formula & case & method & remark & result \\
\hline
gas-phase reaction TiI4 + HF → TiFI3 + HI & - & r²SCAN-D4//PBE0-D3(BJ) & not checked against measurements; the barrier from the reactants' complex may be much higher & single-step enthalpy barrier at 298 K from separated reactants 19.9 kJ/mol \\
gas-phase reaction AlH2(tBu) → AlH3 + Me2C=CH2 & - & ωB97M-V//PBE0-D3(BJ) & this method missed its lab check & single-step barrier height in enthalpy at 298 K 117.0 kJ/mol; one-step free-energy barrier, ΔG‡, at T = 298 K and p = 1 bar 123 kJ/mol; one-step free-energy barrier, ΔG‡, at T = 500 K and p = 1 bar 126 kJ/mol; one-step free-energy barrier, ΔG‡, at T = 700 K and p = 1 bar 128 kJ/mol \\
gas-phase ligand exchange Mo(CH2CHCH2)Cp(CO)2 + Si2H6 → MoHCp(CO)2 + CH2CHCH2SiH2SiH3 & - & PBE0-D3(BJ)//ωB97X-D3(BJ) & not checked against measurements; the saddle lies below the separated products & singlet TS enthalpy relative to isolated reactants (T = 298 K) 151.0 kJ/mol \\
gas-phase reaction SnCl3(NMe2) → SnHCl3 + MeN=CH2 & - & r²SCAN-D4//PBE0-D3(BJ) & not checked against measurements & single-step barrier height in enthalpy at 298 K 226.2 kJ/mol \\
metathesis reaction IrF6 + Al(CH3)2Cl → IrClF5 + Al(CH3)2F in the gas phase & - & r²SCAN-D4//ωB97X-D3(BJ) & not checked against measurements; strong spin-orbit coupling is left out & activation enthalpy ΔH‡ at 298 K (quartet pathway, relative to isolated reactants) -40.0 kJ/mol \\
gas-phase reaction La(NMe2)3 → LaH(NMe2)2 + MeN=CH2 & - & ωB97M-V//PBE0-D3(BJ) & not checked against measurements; the saddle lies below the separated products & single-step barrier height in enthalpy at 298 K 107.1 kJ/mol; one-step free-energy barrier, ΔG‡, at T = 298 K and p = 1 bar 105 kJ/mol; one-step free-energy barrier, ΔG‡, at T = 500 K and p = 1 bar 104 kJ/mol; one-step free-energy barrier, ΔG‡, at T = 700 K and p = 1 bar 103 kJ/mol \\
gas-phase insertion pathway from SnCl4 + SiF2 to Sn(SiClF2)Cl3 & - & PBE0-D3(BJ)//ωB97X-D3(BJ) & the same calculation in ωB97M-V missed its lab check on activation energies & singlet TS enthalpy relative to isolated reactants (T = 298 K) -5.6 kJ/mol \\
metathesis reaction WOF4 + Zn(C2H5)2 → WO(C2H5)F3 + Zn(C2H5)F in the gas phase & - & ωB97M-V//ωB97X-D3(BJ) (ωB97X-V for some structures) & not checked against measurements & singlet TS enthalpy relative to isolated reactants (T = 298 K) 11.1 kJ/mol \\
metathesis reaction TiF4 + SiH2I2 → TiF3I + SiH2FI in the gas phase & - & PBE0-D3(BJ)//ωB97X-D3(BJ) & not checked against measurements & singlet TS enthalpy relative to isolated reactants (T = 298 K) 64.5 kJ/mol \\
gas-phase reaction Al(CH3CH(CH2)CH3)2(CH3) → AlH(CH3CH(CH2)CH3)(CH3) + CH3C(CH2)CH3 & - & optB88-vdW//PBE0-D3(BJ) & the same calculation in ωB97M-V missed its lab check on main-group barriers; the saddle lies below the separated products & activation enthalpy of an individual reaction step at 298 K 82.2 kJ/mol \\
the gas-phase reaction AsBr3 + NH3 → AsBr2(NH2) + HBr & - & ωB97M-V//PBE0-D3(BJ) & not checked against measurements; the saddle lies below the separated products; the barrier from the reactants' complex may be much higher & single-step enthalpy barrier at 298 K from separated reactants 38.6 kJ/mol; ΔG‡ (298 K, 1 bar), one step, relative to separated reactants 80 kJ/mol; ΔG‡ (500 K, 1 bar), one step, relative to separated reactants 110 kJ/mol; ΔG‡ (700 K, 1 bar), one step, relative to separated reactants 139 kJ/mol \\
gas-phase abstraction Ru(dmpd)2 + CH3 → Ru(CH3C(CH2)CHC(CH2)CH2)(dmpd) + CH4 & dmpd: 2,4-dimethylpentadienyl & r²SCAN-D4//ωB97X-D3(BJ) & the same calculation in ωB97M-V missed its lab check on activation energies & ΔH‡(298 K) relative to separated reactants on the doublet surface 23.4 kJ/mol \\
metathesis reaction ScBr3 + SiH2Cl2 → ScBr2Cl + SiH2BrCl in the gas phase & - & ωB97M-V//ωB97X-D3(BJ) & not checked against measurements & singlet TS enthalpy relative to isolated reactants (T = 298 K) 11.6 kJ/mol \\
gas-phase reaction SnH3(NMe2) → SnH4 + MeN=CH2 & - & ωB97M(2)//PBE0-D3(BJ) & not checked against measurements & single-step barrier height in enthalpy at 298 K 268.4 kJ/mol \\
gas-phase reaction TaH5 + HF → TaH4F + H2 & - & CCSD(T)//PBE0-D3(BJ) & not checked against measurements; the reactants first form a complex; the barrier from the reactants' complex may be much higher & single-step enthalpy barrier at 298 K from separated reactants -36.2 kJ/mol \\
gas-phase reaction P(OtBu)3 + NH3 → P(NH2)(OtBu)2 + tBuOH & - & ωB97M(2)//PBE0-D3(BJ) & not checked against measurements; the barrier from the reactants' complex may be much higher & single-step enthalpy barrier at 298 K from separated reactants 153.8 kJ/mol \\
gas-phase reaction AsH2(tBu) + NH3 → AsH2(NH2) + isobutane & - & CCSD(T)//PBE0-D3(BJ) & not checked against measurements; the barrier from the reactants' complex may be much higher & single-step enthalpy barrier at 298 K from separated reactants 273.9 kJ/mol \\
gas-phase reaction Sn(vinyl)4 → SnH(vinyl)3 + C2H2 & - & ωB97M(2)//PBE0-D3(BJ) & not checked against measurements & single-step barrier height in enthalpy at 298 K 340.1 kJ/mol \\
the gas-phase reaction AlH2(Me-amd) → AlH2(CH3) + CH3NCNCH3 & Me-amd: N,N'-dimethylacetamidinate & PBE0-D3(BJ) & the same calculation in ωB97M-V missed its lab check on main-group barriers; the saddle lies below the separated products; a bond opens before this saddle, over an unknown barrier & activation enthalpy of an individual reaction step at 298 K 247.9 kJ/mol; activation entropy at 298 K and 1 bar (one step) 5 J/(mol K) \\
the gas-phase reaction SiI3N(C(CH3)(NCH(CH3)2))(CH(CH3)2) → CH3CH(CH3)NC(CH3)NC(CH3)CH3 + SiHI3 & - & optB88-vdW//PBE0-D3(BJ) & the same calculation in ωB97M-V missed its lab check on main-group barriers & activation enthalpy of an individual reaction step at 298 K 170.5 kJ/mol \\
gas-phase proton-transfer reaction SnCl4 + CH3OH → Sn(CH3O)Cl3 + HCl & - & CCSD(T)//ωB97X-D3(BJ) & the same calculation in ωB97M-V missed its lab check on activation energies; its basis overbinds saddles with such heavy atoms, so the barrier is probably too low & singlet TS enthalpy relative to isolated reactants (T = 298 K) 45.6 kJ/mol \\
the gas-phase ligand exchange SiHCl3 + AlH(CH3)2 → SiH2Cl2 + Al(CH3)2Cl & - & PBE0-D3(BJ)//ωB97X-D3(BJ) & not checked against measurements & singlet TS enthalpy relative to isolated reactants (T = 298 K) -13.5 kJ/mol \\
gas-phase reaction Co(EtCp)2 → Co + [CH3][CH2][C]1[CH][CH][CH][CH]1[CH]1[CH][CH][CH][C]1[CH2][CH3] & - & r²SCAN-D4//PBE0-D3(BJ) & the same calculation in ωB97M-V missed its lab check on main-group barriers; the saddle lies below the separated products; a ground state's spin is unsure; a bond opens before this saddle, over an unknown barrier; the products need a change of spin & activation enthalpy of an individual reaction step at 298 K 266.8 kJ/mol \\
gas-phase abstraction Si(CH3)3(N(CH3)2) + CH3 → Si(CH3)3(N(CH2)(CH3)) + CH4 & - & ωB97M-V//ωB97X-D3(BJ) & this method missed its lab check on activation energies & ΔH‡(298 K) relative to separated reactants on the doublet surface 33.4 kJ/mol \\
the gas-phase reaction WCp2H2 + NH3 → WCpH2(NH2) + CpH & - & PBE0-D3(BJ) & not checked against measurements; the saddle lies below the separated products; the barrier from the reactants' complex may be much higher & single-step enthalpy barrier at 298 K from separated reactants 172.9 kJ/mol; activation entropy at 298 K and 1 bar for a single step, relative to separated reactants -152 J/(mol K) \\
gas-phase reaction Zn(C2H5)(dmap) → Zn(C2H5)(CH3) + CH3N(CH3)CH2CHO & dmap: 1-dimethylamino-2-propoxide & r²SCAN+rVV10//PBE0-D3(BJ) & the same calculation in ωB97M-V missed its lab check on main-group barriers & activation enthalpy of an individual reaction step at 298 K 182.2 kJ/mol \\
gas-phase abstraction Co(tmeda)Cl2 + CH3 → Co(CH3N(CH3)CH2CHN(CH3)CH3)Cl2 + CH4 & tmeda: tetramethylethylenediamine & PBE0-D3(BJ)//ωB97X-D3(BJ) & the same calculation in ωB97M-V missed its lab check on activation energies; spin-contaminated & activation enthalpy ΔH‡ at 298 K for the triplet pathway from isolated reactants 24.5 kJ/mol \\
gas-phase reaction In(NMe2)3 → InH(NMe2)2 + MeN=CH2 & - & r²SCAN-D4//PBE0-D3(BJ) & not checked against measurements & single-step barrier height in enthalpy at 298 K 140.5 kJ/mol \\
gas-phase reaction Hf(CH3)2Cp2 + Si(NH2)4 → Hf(CH3)(NH2)Cp2 + Si(CH3)(NH2)3 & second reactant: a molecular model of an amino group; surface modeled: silicon nitride & PBE0-D3(BJ)//ωB97X-D3(BJ) & not checked against measurements; another of the model's groups binds in the highest saddle, which may lie too low & singlet TS enthalpy relative to isolated reactants (T = 298 K) 88.7 kJ/mol \\
metathesis reaction Si(CH3)4 + SiH2Cl2 → SiCl(CH3)3 + SiH2ClCH3 in the gas phase & - & CCSD(T)//ωB97X-D3(BJ) & not checked against measurements & singlet TS enthalpy relative to isolated reactants (T = 298 K) 236.2 kJ/mol \\
the gas-phase reaction Ba(NMe2)2 → BaH(NMe2) + MeN=CH2 & - & ωB97M(2)//PBE0-D3(BJ) & not checked against measurements; the saddle lies below the separated products & single-step barrier height in enthalpy at 298 K 105.6 kJ/mol \\
gas-phase reaction Ti(OtBu)4 + H2S → Ti(OtBu)3(SH) + tBuOH & - & r²SCAN-D4//PBE0-D3(BJ) & not checked against measurements; the saddle lies below the separated products; the barrier from the reactants' complex may be much higher & single-step enthalpy barrier at 298 K from separated reactants 20.3 kJ/mol \\